Calculated properties

- bond scission in Mo(CO)6* to give Mo(CO)5* and CO* on a β-Mo2N(001) slab terminated by Mo and N atoms: RPBE//rev-vdW-DF2 (remark: only an estimate, as no saddle converged) activation energy from the adsorbed reactant 0.28 eV, Ea,app (from the gas-phase reactant) -0.64 eV
- amorphous In-Zn oxide (In:Zn = 2:1), O atom (neighbours Zn at 2.09 Å (which has 4 O), In at 2.10 Å (3 O), In at 2.17 Å (6 O), In at 2.27 Å (6 O); 3.16 Å from the defect) at an O vacancy holding one H (charge 0; as H on metal; the missing O was bonded to 3 In; nearest metals In at 1.8 Å, In at 2.3 Å, In at 2.3 Å, Zn at 3.1 Å and In at 3.5 Å): HSE06 on r2SCAN geometries (remark: not checked against measurements; a learned potential made the glass; it may ionize in a larger cell; this form is never the stable one in HSE06) ¹⁷O isotropic hyperfine coupling constant -29.4 MHz, principal value of A(¹⁷O) with the smallest magnitude -21.0 MHz, principal ¹⁷O hyperfine coupling constant of intermediate magnitude -21.2 MHz, oxygen-17 principal hyperfine parameter A of largest magnitude -46.1 MHz
- amorphous InZnO_x (In/Zn = 1/2), O atom (bonded to 1 In and 3 Zn; to 2 In and 2 Zn without the defect; 2.90 Å from the defect) at interstitial H (charge -1; as a hydroxyl; nearest metals Zn at 2.2 Å, Zn at 2.2 Å, Zn at 2.6 Å, In at 2.7 Å and In at 2.9 Å): HSE06 on r2SCAN geometries (remark: such values missed their lab check; a learned potential made the glass; it may ionize in a larger cell; metals trap two of the electrons, and in HSE06 such forms are almost never as stable as charge +1) C_Q (e²qQ/h) of ¹⁷O 1.93 MHz
- molybdenum monophosphide (MoP) in P-6m2, hexagonal, interstitial Os (Os_i) diffusion: r2SCAN QTAIM (Bader) net atomic charge of Os at the saddle point -0.37 e, magnetic moment of Os at the transition state 0 Bohr magnetons, relaxation volume at the saddle point 25.4 Å3, nearest osmium-phosphorus distance at the transition state 2.18 angstrom, nearest osmium-molybdenum distance at the transition state 2.23 angstrom
- corundum (aluminum(III) oxide), O self-interstitial paired with an Y substitutional on Al (O_i–Y_Al), charge -1, spin 1/2, about C1 symmetry, nucleus: Al with 6 O at 1.84 to 2.02 Å, 1.84 Å from the atom with the most spin: DD-PBE0 on HSE06 geometries (remark: this charge is never the stable one) ²⁷Al quadrupolar coupling constant -5.20 MHz, N↑ − N↓ in the atom's Voronoi cell -0.009 electrons
- gaseous W(CH3)5(OH): ωB97X-D3(BJ) μ 1.18 D
- Ga/NiSi(010) (single adatom, clean surface, Pnma setting with b shortest): transition-state theory on rev-vdW-DF2 with r2SCAN+rVV10's prefactor (remark: the same calculation in r2SCAN+rVV10 missed its lab check on barriers; probably depends on the cell's size; the thin slab distorts; the surface is metastable, as it has a lower form) adatom hop rate per path along the easy diffusion direction at 25 °C 9100 s⁻¹, adatom hop rate per path along the easy diffusion direction at 100 °C 460000 s⁻¹, adatom hop rate per path along the easy diffusion direction at 250 °C 4.1e+07 s⁻¹, adatom hop rate per path along the easy diffusion direction at 400 °C 4.8e+08 s⁻¹
- Si_2O≡Si dangling bond near the Si(001)/HfO2 interface, 0.6 Å into the Si from interface 2, the lower (001) face of Si against HfO2, total charge -1, reaction: Si-H → bare Si + H in a nearby bond: r2SCAN (remark: one path at one site in one model; a carrier stays in the bands, so the reacting atoms have another charge; the same calculation in HSE06 missed its lab check) forward energy barrier 2.58 eV, activation energy for the reverse reaction, Ea,r 0.49 eV, reaction energy 2.09 eV
- amorphous multicomponent oxide with In, Ga and Zn cations in a mole ratio of 1:1:4, O atom (neighbours Ga at 1.91 Å (which has 4 O), Ga at 1.94 Å (4 O), Zn at 2.04 Å (4 O), In at 2.28 Å (5 O); 3.13 Å from the defect) at an O vacancy holding one H (charge +1; as H on metal; the missing O was bonded to 2 In and 2 Zn; nearest metals In at 1.9 Å, Zn at 2.0 Å, Zn at 2.2 Å, In at 3.0 Å and Ga at 3.0 Å): r2SCAN (remark: not checked against measurements; a learned potential made the glass; without the cell's charged background, about 0.2 eV higher per unit of positive charge; with the core hole its sign may differ) initial-state O 1s core-level binding energy shift relative to the O average in the defect-free film 0.78 eV, change in the atom's initial-state O 1s binding energy on introducing the defect 0.91 eV
- elemental ruthenium (Ru) in P63/mmc, hexagonal, N-O interstitial pair, supercell of 96 sites, pair distance 2.23 Å, 1 shared host neighbour, N with 4 and O with 4 neighbouring Ru: RPBE on rescaled r2SCAN geometries (remark: not checked against measurements) E_bind (> 0 attractive, < 0 repulsive) -1.003 eV
- pristine Mo(110), band of the C-H stretch of CH3 bonded to N (the higher in wavenumber of 2 such; 2 modes per cell) at the reacting site before the step NMe2* → NMe* + CH3* (earlier: NMe2 is adsorbed alone), cell area 1.1 nm²: rev-vdW-DF2 mean bond distance of the stretching bonds 1.108 angstrom
- Ge(111), with one H on each top Ge atom, etch step (*Ge)GeCl3 → *GeCl + GeCl2(g) (GeCl2 leaving), 1.25 nm² cell: transition-state theory on rev-vdW-DF2//r2SCAN+rVV10 (remark: r2SCAN+rVV10 missed its lab check on barriers) log10 rate constant for passage through the transition state (s⁻¹, T = 25 °C) -2.3, log10 rate constant for passage through the transition state (s⁻¹, T = 250 °C) 4.2, log10 rate constant for passage through the transition state (s⁻¹, T = 600 °C) 7.7
- SiO2 on Si0.75Ge0.25(001) pseudomorphic to Si, Si atom (bonded to 1 H at 1.47 Å, 2 O at 1.62 to 1.76 Å and 1 Si at 2.31 Å; bonded to the added H; 0.2 Å into the Si0.75Ge0.25 from the interface) at interstitial H (charge +1; 0.4 Å into the amorphous SiO2 from the interface) in a stack: HSE06 ΔSCF (remark: atoms' shifts narrowly missed their lab check; one small model of the interface; the alloy is an ordered stand-in; includes a wider rearrangement of the stack; the frozen core made Si's shifts 12% too large in test molecules) XPS binding-energy shift of Si 2p from the same atom's defect-free value 0.64 eV
- clean platinum (111) surface, ordered monolayer of the thiol C12H23F3S (R-SH → RS* + ½ H2, R = 12,12,12-trifluorododecyl), packing density 5 molecules/nm², 1 per supercell: BEEF-vdW on rev-vdW-DF2 geometries (remark: not checked against measurements) grafting energy per molecule from the vapour onto the ungrafted surface (favourable when negative) -1.61 eV, work function Φ of the uncoated substrate 5.92 eV
- hydroxylated (0001) surface of wurtzite ZnO with 5.6 bridging OH groups per nm², C atom (bonded to 3 H and N; one of 2 alike) of intact adsorbed HNMe2, at a coverage of 0.92/nm²: HSE06 ΔSCF on r2SCAN+rVV10 geometries (remark: not checked against measurements; the slab has an unscreened polarization field; a bond of the surface opens) core-level C 1s binding-energy shift relative to C bonded to 3 H and N in gaseous HNMe2 -1.56 eV
- Hf0.5Zr0.5O2 with the monoclinic P21/c structure, Sc acceptors on 12.5% of the cation sublattice, O-site vacancies (3.12%) providing charge compensation, epitaxially strained to the (001) plane of the polar phase at -2% biaxial strain, in its own lowest-energy orientation, single Hf14Zr14Sc4O62 SQS: HSE06 on r2SCAN+rVV10 geometries (remark: not checked against measurements; the polar phase is strongly distorted) energy referenced to the polar Pca21 film -35.1 meV per formula unit
- indium dangling bond with two P neighbours and one O neighbour plus an added Cl atom, near an Al2O3/InP(001) (In-terminated) interface, 0.4 Å from interface 1 into the InP, whose upper (001) face is cation-terminated and abuts Al2O3: r2SCAN (remark: one site in one model; includes a wider rearrangement of the stack; the site was built around H, so may be tight; a lower structure may be missing; the passivant also bonds to other atoms; not checked against measurements) Cl binding energy Eb (free-atom reference, EF at the InP VBM, positive = bound) 3.13 eV, energy cost of removing the bound Cl as a free atom with EF at mid-gap of InP 3.63 eV
- entrance-channel complex of the protolysis IrCl(CO)3(g) + (CH3)2NNH2(g) → Ir(CH3N(CH3)NH)(CO)3(g) + HCl(g), spin singlet: PW6B95-D3(BJ)//ωB97X-D3(BJ) (remark: not checked against measurements) ΔH(298 K) relative to separated reactants -28.8 kJ mol⁻¹
- gallium monophosphide (GaP), Ru substitutional on Ga (Ru_Ga), charge -1, spin 1, about C3v symmetry, nucleus: P with 1 Ru at 2.30 Å and 3 Ga at 2.33 to 2.37 Å, 2.3 Å from the atom with the most spin, mean of 3 alike: HSE06 (remark: the ground state is unsure; the isotropic part lacks core polarization) isotropic ³¹P hyperfine coupling constant 51.4 MHz, b(³¹P) (A∥ = a + 2b) 9.57 MHz
- amorphous Ga-Zn oxide (Ga:Zn = 2:1), O atom (bonded to 3 Ga and 1 Zn; 3.51 Å from the defect) at interstitial H (charge +1; as a hydroxyl; nearest metals Ga at 2.4 Å, Zn at 2.5 Å, Ga at 2.6 Å, Ga at 3.0 Å and Ga at 3.1 Å): r2SCAN (remark: not checked against measurements; a learned potential made the glass; without the cell's charged background, about 0.2 eV higher per unit of positive charge; with the core hole its sign may differ) initial-state O 1s core-level binding energy shift relative to the O average in the defect-free film 0.44 eV, change in the atom's initial-state O 1s binding energy on introducing the defect 0.11 eV
- tetragonal SrTiO3 in I4/mcm, Ru on Ti's site, charge +1, spin 3/2, about C1 symmetry, nucleus: O with 1 Ru at 1.95 Å, 1 Ti at 1.98 Å and 2 Sr at 2.68 to 2.69 Å, 1.95 Å from the atom with the most spin: r2SCAN on HSE06 geometries (remark: some of the distortion may be the host's own) nuclear quadrupole coupling constant of ¹⁷O -3.85 MHz, N↑ − N↓ in the atom's Voronoi cell 0.119 electrons
- RhF6 adsorbed on Si-terminated MnP-type RhSi(011) (axes b < a < c) precovered with 7.6 CH3 per nm², surface cell area 1.58 nm²: RPBE//rev-vdW-DF2 (remark: the same calculation in rev-vdW-DF2 missed its lab check on clean surfaces; the layer rearranges into a higher form than its reference, and a lower one may exist; the search may have missed a lower arrangement of the layer) adsorption energy (negative values indicate binding) -2.73 eV
- bare monoclinic ZrO2(-111), C atom (bonded to 2 F and C) of intact adsorbed hexafluorobutadiene, coverage 0.75 per nm²: HSE06 ΔSCF on r2SCAN+rVV10 geometries (remark: its lab check passed, but had no case like this; at best metastable, as a reacted form is lower) C 1s binding energy (referenced to the vacuum level of the adsorbate-free surface, calibrated to one measured line) 294.80 eV
- the reactant complex of the gas-phase protolysis Zn(C2H5)(OH) + H2O → Zn(OH)2 + C2H6, singlet: PW6B95-D3(BJ)//ωB97X-D3(BJ) (remark: not checked against measurements) ΔH(298 K) relative to separated reactants -41.7 kJ mol⁻¹
- SnF4 (001), reaction Sn* + 4 F* + 2 Si(CH3)3(OCH3)(g) → Sn vacancy + SnF2(OCH3)2(g) + 2 SiF(CH3)3(g) at a top Sn atom (originally bonded to 6 F), 1.65 nm² surface cell: RPBE//r2SCAN+rVV10 (remark: r2SCAN+rVV10 missed its lab check on which materials etch) ΔE_rxn per atom removed (overall reaction) 0.81 eV
- amorphous InGaO_x (In/Ga = 3/1), O atom (bonded to 2 In and 1 Ga; 2.56 Å from the defect) at an O vacancy (charge +2; the missing O was bonded to 3 In and 1 Ga; nearest metals Ga at 2.0 Å, In at 2.3 Å, In at 2.7 Å, In at 2.8 Å and In at 3.1 Å): r2SCAN (remark: not checked against measurements; a learned potential made the glass; without the cell's charged background, about 0.2 eV higher per unit of positive charge; with the core hole its sign may differ) initial-state O 1s core-level binding energy shift relative to the O average in the defect-free film 0.31 eV, change in the atom's initial-state O 1s binding energy on introducing the defect 0.59 eV
- InAl3As4 in P-43m, cubic, Na substitutional on In (Na_In), alloy with ordered site occupancies: r2SCAN (remark: the spin is unsure) no. of unpaired e⁻ (charge 0) 2, no. of unpaired e⁻ (charge -1) 1, no. of unpaired e⁻ (charge -2) 0.0, local magnetic moment on the Na atom in charge state 0, within its PAW sphere 0.02 Bohr magnetons
- BN in F-43m, Be on B's site next to Mg on B's site, charge -1, spin 1/2, about Cs symmetry, nucleus: B with 4 N at 1.49 to 1.58 Å, 1.49 Å from the atom with the most spin, mean of 2 alike: DD-PBE0 on HSE06 geometries ¹¹B Fermi contact term A_iso -19.4 MHz, A_dip(¹¹B) (A∥ = A_iso + 2A_dip) 2.29 MHz, CQ(¹¹B) -0.38 MHz, N↑ − N↓ in the atom's Voronoi cell -0.007 electrons
- polar Pca2₁ ZrO2 with anion-site N at 3.12% and charge-compensating O vacancies at 1.56% of the O sites, (111) film, biaxial strain of -2%, Zr32O61N2 cell, uniform switching where the spacer layers take over the polar role and vice versa: LDA (remark: not checked against measurements) energy barrier for polarization reversal 53.6 meV per formula unit, end-point energy difference of the switching path (final minus initial) at fixed dopant arrangement 45.3 meV per formula unit, ½ΔP on switching, c-axis component 56.0 μC/cm²
- a-Al2O3 on a-SiO2, Al atom (bonded to 4 O at 1.68 to 1.82 Å; 2.3 Å from the defect's centre; 1.1 Å into the amorphous Al2O3 from the interface) at an O vacancy with added H (charge +3; 0.6 Å into the amorphous Al2O3 from the interface) in a stack: PBEsol ΔSCF on HSE06 geometries (remark: atoms' shifts narrowly missed their lab check; one small model of the interface; includes a wider rearrangement of the stack; atoms move off their sites; the passivant doesn't stay bonded at the defect; the frozen core made Al's shifts 12% off in test molecules) Al 2p CLS vs. mean BE inside defect-free a-Al2O3 2.21 eV, Al 2p ΔBE (initial-state part, ref. mean BE inside a-Al2O3 without the defect) 2.03 eV, screening contribution to the Al 2p binding-energy shift with respect to the average inside the a-Al2O3 without the defect 0.18 eV
- interstitial O near the interface of amorphous SiO2 on amorphous InGaZnO4 (model 2), 4.0 Å into the amorphous InGaZnO4 from interface 2, bonded to 2 In + 1 Zn at charge +2, bonded to 2 In + 1 Zn at charge -2: HSE06 (remark: one site in one model; the glass itself may hold the carrier; the defect moves or rebonds away from this site; this method missed its lab check; includes rebonding) vertical transition level relative to the a-InGaZnO4 valence band maximum, q = +2 → +1 1.85 eV, reorganization energy in the final charge state, q = +2 → +1 1.42 eV, mass-weighted distortion ΔQ (+2/+1) 5.1 amu^½ Å
- thermal atomic layer deposition of W on W(110) using WCl5 and 1,3-cyclohexadiene, doses: 10 Pa for 2 s then 100 Pa for 10 s, with 5 s purges, chd: 1,3-cyclohexadiene: a mean-field microkinetic model on optB88-vdW//rev-vdW-DF2 (worse than guessing on published processes) (remark: this model missed its lab check; no growth of W, with solid WCl3 favoured; that may be false, as this functional puts deposition too far uphill) net growth per cycle of tungsten at a deposition temperature of 200 °C 0.00 atoms/nm², net growth per cycle of tungsten at a deposition temperature of 300 °C 0.00 atoms/nm²